Simulation summary

Task: estimate the ωB97X-D3(BJ) result for gaseous Sn(NH2)⁺ (singlet, cation of: amidotin).
Answer: d(Sn–N) 1.953 angstrom